Crystal, Symmetry, Case, Method, Remark, Result, observed
SrPd2Ga3, P6/mmm, -, DFT-HSE06, -, energy of formation -0.73 eV/atom, -
Sc3Au2Cu, P4/mmm, "(101) surface, 12.6 Å film", r2SCAN+SOC, -, work function 3.46 eV, -
Cu2Sb2Se5, C2/m, -, DFT (LDA), -, density of states within about 0.2 eV of the Fermi level 0.555 states/eV per atom, -
Ga8Se5S3, P3m1, "Sn substituting for Ga (site 2 of 8), 1 in 24", r2SCAN+D3(BJ), -, lattice constant a 3.716 Å; lattice constant c 31.73 Å; mean distance from the doped site to its 4 nearest neighbours 2.638 Å; change in volume per atom 1.288 %, -
Hf4CuAg3Ge8, I-42m, -, GAM, -, density of states within about 0.4 eV of the Fermi level 0.359 states/eV per atom, -
ZrRuRhGa (110), F-43m, t_film = 4.4 Å, DFT-PBEsol, -, work function 4.22 eV, -
calcium hexafluorotitanate, R-3, "In atom occupying a Ti lattice site, 1 out of 4", DFT-PBEsol, -, largest spin moment on one atom 0.112 μB, -
ScHfN2 (11-20), R-3m, t_film = 4.8 Å, HSE12s, doubtful: it includes the strain energy of another functional's geometry, surface energy 3.34 J/m2, -
Ta2NbW3 (010), Cmmm, t_film = 20.4 Å, DFT-HSE06, -, density of states within about 0.2 eV of the Fermi level 0.688 states/eV per atom, -
In6AlGaPtO8, F-43m, -, HISS+SOC, -, transverse speed of sound in a polycrystal 3.013 km/s; elastic Debye temperature 413.0 K, -
magnesium selenide, R3m, -, r2SCAN+D3(BJ), -, calculated widest gap near the Fermi level 3.329 eV; calculated gap between filled and empty levels 3.329 eV, "MgSe (zinc blende, F-43m): band gap 4.05 eV (300 K)"
VAl5, P6_322, -, DFT-PBEsol, -, energy of formation -0.14 eV/atom, -